Simulation summary

BiLaRb2STe3 (Pm) was studied in PET-OMAD-S (machine-learned potential), where its Voigt–Reuss–Hill shear modulus equals 12.92 GPa, its VRH Young's modulus equals 33.20 GPa, its frequency of the highest optical mode at Γ in the computed cell equals 200.7 cm^-1, its E_mix (ref. Rb2LaBiTe4 and Rb2LaBiS4, both P2/m) equals -10.50 meV atom⁻¹, its isotropic Poisson ratio (VRH) equals 0.285 and its speed of sound (longitudinal, polycrystalline) equals 2.842 km s⁻¹. Within PET-OMat-S (machine-learned potential), Sc4In3N7 (R3m) is found to have a Voigt–Reuss–Hill shear modulus of 108.6 GPa, a VRH Young's modulus of 271.1 GPa, a single-crystal elastic constant C11 of 351.7 GPa, a single-crystal elastic constant C12 of 104.0 GPa, a single-crystal elastic constant C13 of 88.67 GPa and a single-crystal elastic constant C33 of 344.5 GPa. Within PET-OMat-S (machine-learned potential), C4V3Zr (Pmm2) (remark: doubtful: it relaxed to a cell whose proportions differ from the given one's by over 8%) is found to have a Voigt–Reuss–Hill shear modulus of 31.97 GPa, a VRH Young's modulus of 89.59 GPa, an isotropic Poisson ratio (VRH) of 0.401, a speed of sound (longitudinal, polycrystalline) of 6.304 km s⁻¹, a S-wave velocity of the polycrystalline material of 2.563 km s⁻¹ and a Debye characteristic temperature from elastic data of 372.7 K. cotunnite-type Br2Pb (at a pressure of 4 GPa) was studied in PBEsol, where its Voigt–Reuss–Hill shear modulus equals 14.61 GPa, its VRH Young's modulus equals 39.98 GPa, its isotropic Poisson ratio (VRH) equals 0.368, its speed of sound (longitudinal, polycrystalline) equals 3.024 km s⁻¹ and its S-wave velocity of the polycrystalline material equals 1.383 km s⁻¹. Al2InMg3Y6 (Immm) was studied in PET-OMat-S (machine-learned potential), where its Voigt–Reuss–Hill shear modulus equals 32.24 GPa, its VRH Young's modulus equals 80.16 GPa, its frequency of the highest optical mode at Γ in the computed cell equals 244.7 cm^-1, its E_mix (ref. MgY2Al and MgY2In, both Fm-3m) equals -0.362 meV atom⁻¹, its isotropic Poisson ratio (VRH) equals 0.243 and its speed of sound (longitudinal, polycrystalline) equals 4.750 km s⁻¹. C5Si7 (P31m) was studied in PET-OMAD-S (machine-learned potential), where its Voigt–Reuss–Hill shear modulus equals 149.0 GPa, its VRH Young's modulus equals 350.3 GPa, its frequency of the highest optical mode at Γ in the computed cell equals 815.8 cm^-1, its ΔH_mix from the P63/mmc end members Si and C equals -59.60 meV atom⁻¹, its isotropic Poisson ratio (VRH) equals 0.175 and its hardness (Vickers, empirical estimate) equals 22.50 GPa. In4N3P (Cm) was studied in PBEsol, where its Voigt–Reuss–Hill shear modulus equals 39.72 GPa, its VRH Young's modulus equals 105.9 GPa, its isotropic Poisson ratio (VRH) equals 0.333, its hardness (Vickers, empirical estimate) equals 5.997 GPa, its speed of sound (longitudinal, polycrystalline) equals 5.035 km s⁻¹ and its S-wave velocity of the polycrystalline material equals 2.521 km s⁻¹. CoPdRuW (Pmmm) was studied in PET-OMat-S (machine-learned potential), where its Voigt–Reuss–Hill shear modulus equals 130.6 GPa, its VRH Young's modulus equals 332.3 GPa, its isotropic Poisson ratio (VRH) equals 0.272, its speed of sound (longitudinal, polycrystalline) equals 5.540 km s⁻¹, its S-wave velocity of the polycrystalline material equals 3.102 km s⁻¹ and its Debye characteristic temperature from elastic data equals 428.9 K. CMoNNb (R3m) was studied in PET-OMat-S (machine-learned potential), where its Voigt–Reuss–Hill shear modulus equals 109.9 GPa, its VRH Young's modulus equals 288.2 GPa, its single-crystal elastic constant C11 equals 416.5 GPa, its single-crystal elastic constant C12 equals 194.2 GPa, its single-crystal elastic constant C13 equals 171.8 GPa and its single-crystal elastic constant C33 equals 379.4 GPa. In5GaAs6 (C222) was studied in PET-MAD-S 1.6 (machine-learned potential), where its Voigt–Reuss–Hill shear modulus equals 27.07 GPa, its VRH Young's modulus equals 70.00 GPa, its isotropic Poisson ratio (VRH) equals 0.293, its hardness (Vickers, empirical estimate) equals 4.088 GPa, its speed of sound (longitudinal, polycrystalline) equals 4.093 km s⁻¹ and its S-wave velocity of the polycrystalline material equals 2.215 km s⁻¹. Within PBEsol, AgMgP (P4/nmm) is found to have a Voigt–Reuss–Hill shear modulus of 36.15 GPa, a VRH Young's modulus of 95.37 GPa, a single-crystal elastic constant C11 of 138.4 GPa, a single-crystal elastic constant C12 of 45.14 GPa, a single-crystal elastic constant C13 of 71.65 GPa and a single-crystal elastic constant C33 of 141.6 GPa. Within PBEsol, AsCaN (P2_1/m) is found to have a Voigt–Reuss–Hill shear modulus of 35.51 GPa, a VRH Young's modulus of 90.25 GPa, an isotropic Poisson ratio (VRH) of 0.271, a speed of sound (longitudinal, polycrystalline) of 5.331 km s⁻¹, a S-wave velocity of the polycrystalline material of 2.989 km s⁻¹ and a Debye characteristic temperature from elastic data of 378.1 K. Within PET-OMat-S (machine-learned potential), CaCoCu2 (R3m) is found to have a Voigt–Reuss–Hill shear modulus of 30.21 GPa, a VRH Young's modulus of 78.30 GPa, a single-crystal elastic constant C11 of 160.4 GPa, a single-crystal elastic constant C12 of 57.04 GPa, a single-crystal elastic constant C13 of 21.32 GPa and a single-crystal elastic constant C33 of 90.85 GPa. AgCl4Cu2 (I-4) was studied in PET-OMat-S (machine-learned potential), where its Voigt–Reuss–Hill shear modulus equals 5.33 GPa, its VRH Young's modulus equals 14.07 GPa, its single-crystal elastic constant C11 equals 16.24 GPa, its single-crystal elastic constant C12 equals 10.62 GPa, its single-crystal elastic constant C13 equals 11.64 GPa and its single-crystal elastic constant C33 equals 16.65 GPa. Within Stillinger-Weber (force field), Cd2Zn2SSe3 (P3m1) is found to have a Voigt–Reuss–Hill shear modulus of 33.60 GPa, a VRH Young's modulus of 85.77 GPa, a single-crystal elastic constant C11 of 115.7 GPa, a single-crystal elastic constant C12 of 42.87 GPa, a single-crystal elastic constant C13 of 37.01 GPa and a single-crystal elastic constant C33 of 110.7 GPa. Within PET-OMat-S (machine-learned potential), AgNiPtW (I-4m2) is found to have a Voigt–Reuss–Hill shear modulus of 49.15 GPa, a VRH Young's modulus of 137.1 GPa, a single-crystal elastic constant C11 of 241.1 GPa, a single-crystal elastic constant C12 of 208.4 GPa, a single-crystal elastic constant C13 of 193.0 GPa and a single-crystal elastic constant C33 of 277.4 GPa. CdHg3S6Zn2 (P3m1) was studied in PBEsol, where its Voigt–Reuss–Hill shear modulus equals 19.80 GPa, its VRH Young's modulus equals 53.87 GPa, its single-crystal elastic constant C11 equals 87.06 GPa, its single-crystal elastic constant C12 equals 50.87 GPa and its single-crystal elastic constant C13 equals 47.76 GPa. As4NiPt (P2_1/c) was studied in SevenNet-l3i5 (machine-learned potential), where its Voigt–Reuss–Hill shear modulus equals 43.50 GPa, its VRH Young's modulus equals 117.1 GPa, its frequency of the highest optical mode at Γ in the computed cell equals 246.1 cm^-1, its E_mix (ref. PtAs2 and NiAs2, both Pa-3) equals 2.356 meV atom⁻¹, its isotropic Poisson ratio (VRH) equals 0.346 and its speed of sound (longitudinal, polycrystalline) equals 4.587 km s⁻¹. Within EAM (force field), MoNi5 (P-62m) is found to have a Voigt–Reuss–Hill shear modulus of 48.53 GPa, a VRH Young's modulus of 131.5 GPa, a single-crystal elastic constant C11 of 245.5 GPa, a single-crystal elastic constant C12 of 159.9 GPa, a single-crystal elastic constant C13 of 74.05 GPa and a single-crystal elastic constant C33 of 258.4 GPa. V2W (C2/m) was studied in SevenNet-l3i5 (machine-learned potential), where its Voigt–Reuss–Hill shear modulus equals 41.16 GPa, its VRH Young's modulus equals 116.5 GPa, its isotropic Poisson ratio (VRH) equals 0.415, its speed of sound (longitudinal, polycrystalline) equals 5.055 km s⁻¹, its S-wave velocity of the polycrystalline material equals 1.929 km s⁻¹ and its Debye characteristic temperature from elastic data equals 268.4 K. Mg2LaHgP3 (P63/mmc) was studied in PBEsol, where its Voigt–Reuss–Hill shear modulus equals 29.78 GPa, its VRH Young's modulus equals 77.35 GPa, its single-crystal elastic constant C11 equals 124.4 GPa, its single-crystal elastic constant C12 equals 50.91 GPa, its single-crystal elastic constant C13 equals 32.43 GPa and its single-crystal elastic constant C33 equals 102.7 GPa. CdLi2S2SiTe2 (Fmm2) was studied in SevenNet-0+D3(BJ) (machine-learned potential), where its Voigt–Reuss–Hill shear modulus equals 6.83 GPa, its VRH Young's modulus equals 19.12 GPa, its frequency of the highest optical mode at Γ in the computed cell equals 458.2 cm^-1, its isotropic Poisson ratio (VRH) equals 0.400, its speed of sound (longitudinal, polycrystalline) equals 3.159 km s⁻¹ and its S-wave velocity of the polycrystalline material equals 1.292 km s⁻¹. CdGeIn2Sb4 (I-42m) was studied in LDA, where its Voigt–Reuss–Hill shear modulus equals 22.76 GPa, its VRH Young's modulus equals 58.99 GPa, its single-crystal elastic constant C11 equals 69.43 GPa, its single-crystal elastic constant C12 equals 37.63 GPa, its single-crystal elastic constant C13 equals 38.14 GPa and its single-crystal elastic constant C33 equals 67.18 GPa. Within PET-OMat-S (machine-learned potential), BaPtSiZn2 (I4mm) is found to have a Voigt–Reuss–Hill shear modulus of 23.79 GPa, a VRH Young's modulus of 63.89 GPa, a single-crystal elastic constant C11 of 99.51 GPa, a single-crystal elastic constant C12 of 37.98 GPa, a single-crystal elastic constant C13 of 60.28 GPa and a single-crystal elastic constant C33 of 98.81 GPa. Within SevenNet-0 (machine-learned potential), Fe7Pd (Im-3m) is found to have a Voigt–Reuss–Hill shear modulus of 58.34 GPa, a VRH Young's modulus of 158.4 GPa, a single-crystal elastic constant C11 of 208.9 GPa, a single-crystal elastic constant C12 of 172.9 GPa, a single-crystal elastic constant C44 of 121.2 GPa and an isotropic Poisson ratio (VRH) of 0.357. ordered K0.25Na0.25Li0.5BeSb0.5P0.5 (Cm) was studied in PET-OMAD-S (machine-learned potential), where its Voigt–Reuss–Hill shear modulus equals 23.42 GPa, its VRH Young's modulus equals 59.61 GPa, its frequency of the highest optical mode at Γ in the computed cell equals 608.4 cm^-1, its isotropic Poisson ratio (VRH) equals 0.272, its speed of sound (longitudinal, polycrystalline) equals 4.871 km s⁻¹ and its S-wave velocity of the polycrystalline material equals 2.724 km s⁻¹. SbSc3 (Pm-3n) was studied in PET-MAD-S 1.6 (machine-learned potential), where its Voigt–Reuss–Hill shear modulus equals 32.38 GPa, its VRH Young's modulus equals 83.27 GPa, its single-crystal elastic constant C11 equals 127.6 GPa, its single-crystal elastic constant C12 equals 33.40 GPa, its single-crystal elastic constant C44 equals 25.10 GPa and its isotropic Poisson ratio (VRH) equals 0.286. AsCdPbSb (Cc) was studied in SevenNet-0 (machine-learned potential), where its Voigt–Reuss–Hill shear modulus equals 5.53 GPa, its VRH Young's modulus equals 15.70 GPa, its isotropic Poisson ratio (VRH) equals 0.419, its speed of sound (longitudinal, polycrystalline) equals 2.537 km s⁻¹, its S-wave velocity of the polycrystalline material equals 0.948 km s⁻¹ and its Debye characteristic temperature from elastic data equals 98.10 K. Within PET-MAD-S 1.6 (machine-learned potential), MoNb2Pd (P4/mmm) is found to have a Voigt–Reuss–Hill shear modulus of 57.19 GPa, a VRH Young's modulus of 155.4 GPa, a single-crystal elastic constant C11 of 262.1 GPa, a single-crystal elastic constant C12 of 157.4 GPa, a single-crystal elastic constant C13 of 145.4 GPa and a single-crystal elastic constant C33 of 235.3 GPa. Within PET-OMat-S (machine-learned potential), AgCuHgSiTe4 (I-4) is found to have a Voigt–Reuss–Hill shear modulus of 16.46 GPa, a VRH Young's modulus of 43.72 GPa, a single-crystal elastic constant C11 of 56.91 GPa, a single-crystal elastic constant C12 of 35.34 GPa, a single-crystal elastic constant C13 of 35.98 GPa and a single-crystal elastic constant C33 of 53.07 GPa. Within PBEsol, O8PbSiSn2 (Cmmm) is found to have a Voigt–Reuss–Hill shear modulus of 90.33 GPa, a VRH Young's modulus of 234.4 GPa, an isotropic Poisson ratio (VRH) of 0.298, a speed of sound (longitudinal, polycrystalline) of 6.556 km s⁻¹ and a S-wave velocity of the polycrystalline material of 3.519 km s⁻¹. Ni2O4Sn (Fd-3m) was studied in rigid-ion Morse (force field) (remark: not the ground state), where its Voigt–Reuss–Hill shear modulus equals 50.86 GPa, its VRH Young's modulus equals 138.1 GPa, its single-crystal elastic constant C11 equals 185.5 GPa, its single-crystal elastic constant C12 equals 150.0 GPa, its single-crystal elastic constant C44 equals 99.37 GPa and its frequency of the highest optical mode at Γ in the computed cell equals 845.0 cm^-1.